Calculations on interstitial oxygen in amorphous gallium zinc oxide (Ga:Zn = 2:1) (at a site where it rests at charge 0 as a peroxide ion, with O bonded to Ga at 2.06 Å, Ga at 2.22 Å, and O bonded to Ga at 1.95 Å, Ga at 2.08 Å) with HSE06 (relaxed in HSE06) (remark: a learned potential made the glass; not checked against measurements, and a related check on crystals missed; one site in one model) yield an effective correlation energy U of -0.22 eV.